{"compound": "ordered InGa0.5Al0.5O3", "space_group": "Cm", "method": "MACE-MPA-0 (machine-learned potential)", "remark": "without LO-TO splitting", "top zone-centre optical mode [1/cm]": 720}
{"compound": "AgCu2Al2", "space_group": "R3m", "method": "PET-OMat-S (machine-learned potential)", "volume per atom [Å³ per atom]": 15}
{"compound": "FePt2Ni3", "space_group": "P4/mmm", "system": "ε_biax = -2% in the (001) plane", "method": "PET-OMat-S (machine-learned potential)", "strain-induced change in total energy [meV/atom]": 7.299, "average in-plane normal stress (+ tensile, − compressive) [GPa]": -4.902}
{"compound": "Lu2Co17B3", "space_group": "R-3m", "method": "PBE", "volume per atom [Å³ per atom]": 12}